DFT results

β-gallium oxide, Co dopant on a Ga site, charge 0, on the Ga site with 6 O at 1.94 to 2.07 Å, atom: O with 3 Ga at 1.87 to 2.08 Å and 1 Co at 1.93 Å, 1.9 Å from the defect by HSE06 ΔSCF on r2SCAN geometries (remark: such values missed their lab check; the ground state's spin is unsure) -> O 1s core-level shift relative to the same site in the perfect crystal 0.06 eV, O 1s binding energy minus its site-averaged value in the defect-free lattice 0.16 eV
(0001) surface of β-Si3N4 terminated by NH2 (6.0 nm⁻²) and NH (6.0 nm⁻²), etch step (*N)2(*NH)SiCl + Cl2(g) → (*N)(*NH)SiCl2 + *NCl (Cl2 breaking the Si-N back bond (to *N)), computational cell spanning 1.50 nm² in the surface plane by RPBE//r2SCAN+rVV10 (remark: not checked against measurements) -> initial-state adsorption energy E_ad (negative for binding) -0.12 eV, energy of the product state with respect to the non-interacting reactants 3.93 eV, E(product) − E(separated reactants) at the best site found 3.62 eV
α-Al2O3 (0001) (hydroxylated, bridging OH: 15.3 nm⁻²), O atom (in C4H10AlO4; bonded to H and O; accepting an H bond from O, donating an H bond to O) of the adsorbed product of the step O-AlMe(OiPr)* + O3 → O-AlMe(OCMe2-OOOH)* (earlier: AlMe2(OiPr) monomer binds at O-H and loses Me as CH4), at a coverage of 0.73/nm² by r2SCAN ΔSCF on r2SCAN+rVV10 geometries (remark: not checked against measurements; the product may have lower forms) -> O 1s initial-state shift vs O bound to O in gaseous O3 -2.63 eV
a-Ga-Zn-O (cation ratio Ga:Zn = 2:1), O atom (bonded to 2 Ga and 1 Zn; 3.30 Å from the defect) at interstitial H (charge +1; as a hydroxyl; nearest metals Ga at 2.3 Å, Zn at 2.4 Å, Ga at 2.5 Å, Ga at 2.5 Å and Zn at 2.6 Å) by LAK on r2SCAN geometries (remark: such values missed their lab check; a learned potential made the glass) -> ¹⁷O C_Q 5.13 MHz